Computed values

Q: What does r²SCAN give for Ni24Fe3Si5 (Pm-3m)?
A: The incompressibility is 228 GPa.

Q: What does r²SCAN give for ZnCaS2 (P3m1)?
A: The incompressibility is 59 GPa.

Q: What does r²SCAN give for delafossite ScAgO2?
A: The incompressibility is 137 GPa.

Q: What does r²SCAN give for Ir3Te (P4/nmm)?
A: The incompressibility is 59 GPa.

Task: estimate the r2SCAN+rVV10 result for MgHg4Zn3S8 (P-4).
Answer: incompressibility 69 GPa

Task: estimate the r²SCAN result for NaLi4Sc6Cr3O36C10 (P-3).
Answer: incompressibility 70 GPa

Q: What does r²SCAN give for Cs5BaMg6Mn6Bi12 (Pmmm)?
A: The incompressibility is 23 GPa.

Q: What does r²SCAN give for NiKO2 (P-1)?
A: The incompressibility is 58 GPa.

Q: What does r²SCAN give for ZrSc2O (Cmmm)?
A: The incompressibility is 101 GPa.

Q: What does r²SCAN give for Al2Fe3Ag3O3F12 (R32)?
A: The incompressibility is 86 GPa.

Task: estimate the r²SCAN result for magnesium scandium sulfide (Cmc21).
Answer: incompressibility 82 GPa

Q: What does r2SCAN+U give for InVO3 (R3c)?
A: The incompressibility is 190 GPa.

Task: estimate the GGA-PBEsol result for Nb3WC4 (Pmmn).
Answer: incompressibility 340 GPa

Task: estimate the r2SCAN+rVV10 result for CuGa3P2S2 (P-4m2).
Answer: incompressibility 89 GPa

Task: estimate the r²SCAN result for Ni7Co3La2 (P6/mmm).
Answer: incompressibility 135 GPa

Q: What does r²SCAN give for Mn3FeIr2 (Imma)?
A: The incompressibility is 171 GPa.

Task: estimate the r2SCAN+U result for Be2CoAl3O8 (P21/c) (no spin).
Answer: incompressibility 241 GPa

Task: estimate the r²SCAN result for Co9Ta2Hf (P-3m1).
Answer: incompressibility 231 GPa

Task: estimate the r2SCAN+U+rVV10 result for vanadium diiodide (Pnnm).
Answer: incompressibility 35 GPa
In the lab, VI2 (P-3m1) shows a bulk modulus of 27.4 GPa.

Q: What does r²SCAN give for AlCoCr4B4 (Pmm2)?
A: The incompressibility is 249 GPa.

Q: What does r²SCAN give for SnMnIr2 (I4/mmm)?
A: The incompressibility is 218 GPa.

Task: estimate the r²SCAN result for Ir7Ru3Re2 (Amm2).
Answer: incompressibility 380 GPa

Q: What does r²SCAN give for Fe4Li3As3P (P4mm)?
A: The incompressibility is 48 GPa.

Q: What does r²SCAN give for Fe4MnTi (F-43m)?
A: The incompressibility is 155 GPa.

Task: estimate the r2SCAN+U result for ScFeCoO4 (R3m).
Answer: incompressibility 177 GPa

Q: What does r²SCAN give for Mn3Ni2O8 (P-1)?
A: The incompressibility is 182 GPa.

Task: estimate the r²SCAN result for In3Rh2Zr3 (P-62m).
Answer: incompressibility 127 GPa

Q: What does r²SCAN give for Al2Ru3Fe (P4/mmm)?
A: The incompressibility is 227 GPa.

Q: What does r²SCAN give for NiAs-type SnIr?
A: The incompressibility is 173 GPa.

Q: What does r²SCAN give for Zr3SiC2 (P63/mmc)?
A: The incompressibility is 176 GPa.

Q: What does r2SCAN+U give for Cu2La2O5 (Pnma)?
A: The incompressibility is 109 GPa.

Task: estimate the r2SCAN+U result for NiTeO3 (Pnma).
Answer: incompressibility 114 GPa